Computed values

Compound & Space group & System & Functional & Remark & Result \\
\hline
δ2-molybdenum mononitride & - & +2% uniaxial strain along [1-100] & RPBE & doubtful: the k-mesh, or the interpolation on it, may be too coarse & DOS within ~0.2 eV of E$_F$ 0.483 states/eV per atom; average Fermi velocity 6.692 10⁵ m/s \\
dititanium nitride & No. 164 & - & LDA & - & DOS within ~0.2 eV of E$_F$ 1.070 states/eV per atom; average Fermi velocity 2.119 10⁵ m/s \\
ordered AlP$_{0.75}$Sb$_{0.25}$ & No. 160 & - & PBEsol & - & DOS within ~0.2 eV of E$_F$ 0.047 states/eV per atom \\
ordered Si$_{1.5}$Sn$_{0.5}$C & No. 156 & +1.2% biaxial strain in the (0001) plane & PBE & - & DOS within ~0.2 eV of E$_F$ 0.057 states/eV per atom; strain-induced change in total energy 2.757 meV/atom; ⟨σ$_∥$⟩ (tension positive) 2.479 GPa \\
corundum-type dititanium trioxide & - & +1% biaxial strain in the (10-10) plane & LDA+U & doubtful & DOS within ~0.2 eV of E$_F$ 0.221 states/eV per atom \\
ordered HgSe$_{0.5}$Te$_{0.5}$ & No. 38 & - & PBEsol & - & DOS within ~0.2 eV of E$_F$ 0.371 states/eV per atom; average Fermi velocity 5.792 10⁵ m/s \\
AlB2-type CaSi2 & P6/mmm & - & revPBE & - & DOS within ~0.2 eV of E$_F$ 0.527 states/eV per atom \\
TiTaSi$_4$ & No. 22 & - & SCAN & - & DOS within ~0.2 eV of E$_F$ 0.233 states/eV per atom \\
ordered W$_{0.5}$Mo$_{0.5}$ & No. 166 & - & SCAN & - & DOS within ~0.2 eV of E$_F$ 0.677 states/eV per atom; average Fermi velocity 7.513 10⁵ m/s; total energy with respect to the Cmmm structure 384.4 meV/atom \\
GaSbP$_2$ & No. 115 & - & r2SCAN & - & DOS within ~0.2 eV of E$_F$ 0.452 states/eV per atom; average Fermi velocity 5.650 10⁵ m/s \\
TaSiC$_2$ & No. 115 & - & PBEsol & - & DOS within ~0.2 eV of E$_F$ 0.507 states/eV per atom; average Fermi velocity 4.163 10⁵ m/s \\
RhCu2Al6 & I4/mmm & at 3 GPa & LDA & - & DOS within ~0.2 eV of E$_F$ 0.332 states/eV per atom \\